Computed values

wurtzite ZnO in P63mc, Sn on Zn's site next to a vacancy of Zn, charge +2, spin 1, about Cs symmetry, nucleus: O with 3 Zn at 2.00 to 2.02 Å, with the most spin, mean of 2 alike by DD-PBE0 on HSE06 geometries => isotropic ¹⁷O hyperfine coupling a -25.6 MHz, axial ¹⁷O hyperfine coupling b (A∥ = a + 2b) -63.1 MHz, quadrupole coupling eQVzz/h of ¹⁷O -13.4 MHz, net spin on the atom (in its Voronoi cell) 0.864 electrons
reaction H2* → 2 H* on Si-terminated C54-TiSi2(111) precovered with 8.8 Si per nm², 1.36 nm² cell by r²SCAN+rVV10//rev-vdW-DF2 (remark: not checked against measurements) => reaction energy (each species adsorbed separately) -0.59 eV
gas-phase dissociative electron attachment e⁻ + WCpH2 → WH2 + Cp⁻ by PBE0-D3(BJ)//ωB97X-D3(BJ) (remark: not checked against measurements; a ground state's spin is unsure) => thermochemical threshold energy at 0 K 2.44 eV
BBr3 adsorbed on W(110) by optB88-vdW//rev-vdW-DF2 (remark: the same calculation in rev-vdW-DF2 missed its lab check; some starts fell apart, so it may be short-lived) => adsorption energy (negative if bound) -0.82 eV, formation energy (against HBr(g), BH3(g) and H2(g)) -2.93 eV